First-principles data

| Formula | Case | Method | Remark | Result |
|---|---|---|---|---|
| a-SiO2 with a surface OH coverage of 4.1 per nm² | reaction O-H* + Si(OH)(OtBu)3 → O-Si(OtBu)3* + H2O (Si(OH)(OtBu)3 = tris(tert-butoxy)(hydroxy)silane), 1.45 nm² supercell | r2SCAN+rVV10 | this method missed its lab check on barriers; one patch of a glass that a learned potential made; the slab has a lower form | activation energy E_a referenced to the adsorbed state 1.59 eV; transition-state level, with the zero of energy at the separated reactants 0.05 eV |
| otherwise H-terminated Si(001)-(2×1) | reaction SiH2* → Si* + H2(g) (elimination from an adsorbed fragment; the group's H leaves with one of its own H atoms) bridging neighbouring atoms of two dimers in one row (Si and Si), 2.36 nm² surface cell | rev-vdW-DF2//r2SCAN+rVV10 | not checked against measurements | ΔE‡ 1.85 eV; reverse barrier from the adsorbed products 0.73 eV |